Calculated properties

BaRhSi2 (space group R-3m) by r2SCAN → phonon-limited basal-plane resistivity at room temperature 44.09 μΩ·cm, ρ$_{ph}$(300 K) along c 132.4 μΩ·cm, λ$_e$-ph 0.924, electronic mean free path at room temperature 2.522 nm
SrPtAs (space group P6$_3$/mmc) by r2SCAN → phonon-limited basal-plane resistivity at room temperature 34.88 μΩ·cm, ρ$_{ph}$(300 K) along c 524.4 μΩ·cm, λ$_e$-ph 0.849, electronic mean free path at room temperature 3.055 nm